formula	space group	system	functional	remark	result
Ir(cyclo[CCH2CH2CHCHCH2CH2CH])(EtCp)* ⟶ Ir(EtCp)* + cyclo[CCH2CH2CHCHCH2CH2CH]* over iridium(211)	-	-	r2SCAN+rVV10//rev-vdW-DF2	the same calculation in rev-vdW-DF2 missed its lab check; an adsorbate's ring lies on the surface, and has nearly left its metal; the saddle has no imaginary mode on a rigid slab	reaction barrier measured from the adsorbed reactant 0.18 eV
4H-carborundum	-	As-for-Si substitution complexed with a Si antisite on the C site, 4H polytype, charge 0, spin 1/2, on the hexagonal site of C and the quasi-cubic site of Si, about Cs symmetry, nucleus: C with 3 Si at 1.87 Å and 1 As at 1.98 Å, 1.98 Å from the atom with the most spin	r2SCAN on HSE06 geometries	this charge is never the stable one	Voronoi spin population of the atom 0.123 electrons
RuO2	P42/mnm	P trapped at a vacancy of O, P next to 3 O, host Ru displaced off the lattice sites	r2SCAN meta-GGA	not checked against measurements; run without spin, though r2SCAN would give the crystal moments	ZPE-uncorrected E_bind(P_i–vacancy) with attraction taken as positive 2.03 eV; ZPE-corrected binding energy of interstitial phosphorus to the vacancy (positive for attraction) 2.04 eV
the aqueous cleavage of the Si-O bond of Si(CH3)(OH)2-OSiH3 (a cluster model of a low-k organosilicate) by acid hydrolysis with H3O⁺	-	2 further explicit waters, etchant at 1 mol/L, associative path	ωB97M-V/C-PCM//B3LYP-D4	this method missed its lab check; probably too high, as the hydronium must stay beside the bond	free energy of the pre-reaction complex with respect to the isolated reactants at 25 °C 19.5 kJ/mol; first transition-state free energy with respect to infinitely separated reactants (silicon–oxygen bond formation and hydrogen transfer, 25 °C) 71.2 kJ/mol; Gibbs free energy of the intermediate (adduct) relative to the separated reactants at 25 °C 66.9 kJ/mol; Gibbs free energy ΔG at 25 °C of the second transition state, in which the Si–O bond breaks and H is transferred, referenced to infinitely separated reactants 81.1 kJ/mol; Gibbs free energy of the product complex relative to the separated reactants at 25 °C 44.9 kJ/mol
amorphous ternary oxide containing gallium and zinc in a mole ratio of 1 to 1	-	O atom (bonded to 2 Ga and 1 Zn; 3.31 Å from the defect) at an O vacancy (charge +2; the missing O was bonded to 2 Ga and 1 Zn; nearest metals Ga at 2.0 Å, Ga at 2.1 Å, Zn at 2.5 Å, Ga at 3.3 Å and Ga at 3.4 Å)	r2SCAN meta-GGA	not checked against measurements; a learned potential made the glass; without the cell's charged background, about 0.2 eV higher per unit of positive charge; with the core hole its sign may differ	initial-state chemical shift of the O 1s binding energy from its mean in the defect-free film 0.24 eV; initial-state O 1s core-level shift (CLS) from the same atom's binding energy in the pristine structure 0.12 eV
(2×1) Si0.5Ge0.5(100) with one hydrogen atom chemisorbed on each atom of the surface dimers	-	etch step (*GeH)(*Si)2Si(OH) + H2O(g) + H2O(g) → (*GeH)(*Si)Si(OH)2 + *SiH + H2O(g) (H2O breaking the Si-Si back bond, with a second H2O as the proton's relay), Si site with initial bond lengths Si–O 1.66 Å, Si–Si 2.35 and 2.36 Å, Si–Ge 2.47 Å, cleavage of the 2.36 Å bond, 1.22 nm² surface cell	rev-vdW-DF2//r2SCAN+rVV10	r2SCAN+rVV10 missed its lab check on barriers; one random arrangement of the alloy	energy barrier from the adsorbed reactants to the transition state 1.50 eV; saddle-point energy relative to the separated-reactant asymptote 0.60 eV; reverse barrier height measured from the adsorbed product state 1.36 eV
copper	Fm-3m	Ca dissolved	RPBE on r2SCAN geometries	the same calculation in r2SCAN missed its lab check on differences between solutes	equilibrium Ea for diffusion via vacancies, from the ground-state site 1.10 eV
amorphous indium gallium zinc oxide with an atomic ratio of In:Ga:Zn = 1:4:1	-	Ga atom (bonded to 5 O; 3.36 Å from the defect) at interstitial H (charge +1; as a hydroxyl; nearest metals Zn at 2.5 Å, Ga at 2.6 Å, In at 2.6 Å, Ga at 2.8 Å and Ga at 2.8 Å)	LAK on r2SCAN geometries	such values missed their lab check; a learned potential made the glass; includes a lasting rearrangement of the glass	⁷¹Ga C_Q 5.5 MHz
monoclinic ZrO2	P21/c	Al on Zr's site next to N on O's site, charge -1, spin 1/2, on the O site with 3 Zr at a mean 2.09 Å, about C1 symmetry, nucleus: Zr with 6 O at 2.05 to 2.31 Å and 1 N at 2.22 Å, 2.22 Å from the atom with the most spin	r2SCAN on HSE06 geometries	this charge is never the stable one	quadrupolar coupling constant of ⁹¹Zr -24.2 MHz; Voronoi spin population of the atom -0.009 electrons
pristine anatase TiO2(101)	-	O atom (bonded to C and Al, and to Ti of the surface) of intact adsorbed AlMe2(OiPr), at a coverage of 0.86/nm²	PBEsol ΔSCF on r2SCAN+rVV10 geometries	its lab check passed, but had no case like this	O 1s BE (vs. E_vac of the adsorbate-free surface, one-point calibration to experiment) 536.86 eV; ΔBE(O 1s) vs. the substrate peak 1.19 eV
ZrN	Fm-3m	Ca migration by the vacancy mechanism, on Zr's site, paired with a vacancy of Zr	PBEsol on r2SCAN geometries	the same calculation in r2SCAN missed its lab check	activation energy of diffusion at a fixed vacancy concentration 4.59 eV
amorphous In-Zn oxide (In:Zn = 5:1)	-	O atom (bonded to 4 In; 2.61 Å from the defect) at an O vacancy holding one H (charge -1; as H on metal; the missing O was bonded to 3 In; nearest metals In at 1.7 Å, In at 1.9 Å, In at 2.3 Å, Zn at 3.0 Å and In at 3.8 Å)	r2SCAN meta-GGA	not checked against measurements; a learned potential made the glass; it may ionize in a larger cell; metals trap two of the electrons, and in HSE06 such forms are almost never as stable as charge +1; without the cell's charged background, about 0.2 eV higher per unit of positive charge; with the core hole its sign may differ	initial-state chemical shift of the O 1s binding energy from its mean in the defect-free film -0.10 eV; initial-state O 1s core-level shift (CLS) from the same atom's binding energy in the pristine structure -0.29 eV
Al(C2H5)Cl2···HCl precursor complex on the gas-phase protolysis pathway to AlCl3 + C2H6	-	in the singlet electronic state	PW6B95-D3(BJ)//ωB97X-D3(BJ)	not checked against measurements	relative enthalpy at 298 K (vs. separated reactants) -30.6 kJ/mol
F-terminated m-ZrO2(-111) (18.0 F nm⁻²)	-	reaction Zr* + N2H4(g) → Zr(N2H4)* at a top Zr atom (originally bonded to 6 F; already out on the surface, 6.4 Å from its lattice site), reconstructed surface, 1.33 nm² cell	RPBE//r2SCAN+rVV10	not checked against measurements; a state may be metastable; includes a rearrangement of the surface; the surface has many rebuilt forms, and lower ones may exist; the surface is metastable, as it has a lower form	ΔE of ligand uptake 0.52 eV
ordered AlSb0.75As0.25	P-43m	interstitial C, chemically ordered alloy, growth conditions giving the lowest formation energy, Δμ(C) = 0 eV with respect to elemental C	r2SCAN+rVV10 with HSE06 band edges	a lower state may be missing; not checked against measurements	formation energy E_f of the defect with charge +2 for a Fermi level at the top of the valence band 3.56 eV; formation energy E_f of the defect with charge +1 for a Fermi level at the top of the valence band 3.50 eV; formation energy E_f of the defect with charge 0 for a Fermi level at the top of the valence band 3.89 eV; formation energy E_f of the defect with charge -1 for a Fermi level at the top of the valence band 4.86 eV; formation energy E_f of the defect with charge -2 for a Fermi level at the top of the valence band 5.99 eV; ΔHf (EF = E_VBM + Eg/2) 3.89 eV
SiO2 on strained Si0.75Ge0.25(001) lattice-matched in plane to Si	-	Si atom (bonded to 3 Si at 2.32 to 2.36 Å and 1 Ge at 2.40 Å; 3.9 Å from the defect's centre; 6.3 Å into the Si0.75Ge0.25 from the interface) at a Ge vacancy (charge 0; 6.3 Å into the Si0.75Ge0.25 from the interface) in a stack	PBEsol ΔSCF on HSE06 geometries	atoms' shifts narrowly missed their lab check; one small model of the interface; the alloy is an ordered stand-in; the frozen core made Si's shifts 12% too large in test molecules	ΔBE(Si 2p) vs. the interior average of defect-free Si0.75Ge0.25 -0.27 eV; Si 2p binding energy shift due to initial-state effects, relative to the line averaged over the Si0.75Ge0.25 interior before the defect is introduced -0.22 eV; final-state shift ΔE_fin(Si 2p) relative to the defect-free Si0.75Ge0.25 interior mean -0.05 eV